DFT results

When the S-N pair (S_{O}–N_{i}) in monoclinic HfO2 in P21/c, monoclinic is calculated with r2SCAN (remark: S_O–N_i(+1) can rearrange into a lower defect; S_O–N_i can rearrange into a lower defect; N_i can rearrange into a lower defect; a level of S_O–N_i may be missing), the binding energy (S_{O}⁰ + N_{i}¹⁺ → (S_{O}–N_{i})¹⁺, > 0 is attractive) is 1.23 eV. We ran HSE06 on F on O's site next to Mg on Sc's site in cubic Sc2O3 in Ia-3 (remark: the host may rearrange around Mg_Sc(+1)) and found that its binding energy (Fermi level at the host's own trapped hole's level, > 0 is attractive) is -0.06 eV.